When p-type transport in rhombohedral Sc6TeO12 in R-3, No. 148 is calculated with r2SCAN with spin–orbit coupling, the thermopower at 300 K for a doping level of 1e+18 cm⁻³ is 769 μV/K, the thermopower at 300 K for a doping level of 1e+19 cm⁻³ is 571 μV/K, the thermopower at 300 K for a doping level of 1e+20 cm⁻³ is 375 μV/K and the thermopower at 300 K for a doping level of 1e+21 cm⁻³ is 187 μV/K.